* W2MoN3 (space group P1), neutral W vacancy (site 3 of 3), 36-atom cell, from the pure elements: DFT (PBEsol) defect formation energy -1.66 eV
* Bi2Sb2Se3Te3 (space group No. 12), Te_Bi^0 center, relative to the pure elements, supercell of 30 atoms: r2SCAN+rVV10 (remark: doubtful: it includes the strain energy of another functional's geometry) defect formation energy 1.68 eV
* In3AlP2Sb2 (space group No. 42), In_Al^0 center, relative to the pure elements, supercell of 32 atoms: r2SCAN-L (remark: doubtful: it includes the strain energy of another functional's geometry) defect formation energy 0.49 eV
* Y4CNO2 (space group No. 139), V_C^0 center, relative to the pure elements, supercell of 32 atoms: SOGGA (remark: doubtful: it includes the strain energy of another functional's geometry) defect formation energy 1.14 eV
* Co2AuSe4 (space group No. 141), B_i^0 center, relative to the pure elements, supercell of 28 atoms: MS1 (remark: doubtful: it includes the strain energy of another functional's geometry) defect formation energy 1.92 eV
* PdNb2S2Se4 (space group No. 12), V_Se^0 center (next to 2 Nb and 1 Pd), relative to the pure elements, supercell of 27 atoms: TM (remark: doubtful: it includes the strain energy of another functional's geometry) defect formation energy 2.70 eV
* RuCo6Cu5 (space group No. 6), V_Cu^0 center (next to 5 Co and 7 Cu), relative to the pure elements, supercell of 48 atoms: BEEF-vdW (remark: doubtful: it includes the strain energy of another functional's geometry) defect formation energy 1.14 eV
* Fe3CoPtNi3 (space group No. 69), Fe_Ni^0 center (site 3 of 3), relative to the pure elements, supercell of 32 atoms: hybrid DFT (HSE06) (remark: doubtful: it includes the strain energy of another functional's geometry) defect formation energy 0.67 eV
* Ga4Al3As7 (space group No. 1), As_Ga^0 center (site 2 of 2), relative to the pure elements, supercell of 42 atoms: DFT (PBEsol) defect formation energy 1.93 eV
* TaWMo4Al2 (space group No. 166), Al_Mo^0 center (8-fold site), relative to the pure elements, supercell of 32 atoms: PET-MAD-S 1.6 (machine-learned potential) defect formation energy -0.70 eV
* Ca8As5P (space group No. 82), As_i^0 center, relative to the pure elements, supercell of 28 atoms: WC (remark: doubtful: it includes the strain energy of another functional's geometry) defect formation energy 0.29 eV
* MoMnIr2 (space group No. 123), Mo_Mn^0 center, relative to the pure elements, supercell of 32 atoms: DFT (r2SCAN) (remark: doubtful: it includes the strain energy of another functional's geometry) defect formation energy 0.32 eV
* SnGe11 (space group No. 157), V_Ge^0 center (site 5 of 5), 36-atom simulation cell, Ge-rich chemical potentials: DFT (r2SCAN) defect formation energy 2.57 eV
* In4Al2N5As (space group Cm), neutral N vacancy (next to 4 In), 36-atom cell, from the pure elements: hybrid DFT (HSE06) (remark: doubtful: it includes the strain energy of another functional's geometry) defect formation energy 1.61 eV
* In3Ga5As8 (space group No. 42), V_In^0 center (site 1 of 2), relative to the pure elements, supercell of 32 atoms: DFT (r2SCAN) defect formation energy 3.47 eV
* IrPtCuAl (space group F-43m), neutral Pt vacancy, 32-atom cell, from the pure elements: hybrid DFT (HSE06) (remark: doubtful: it includes the strain energy of another functional's geometry) defect formation energy 2.10 eV